Calculated properties

We ran DFT (PBE) on Rh2B (I4/mcm) and found that its total magnetic moment per atom is 0.00 μ_B/atom.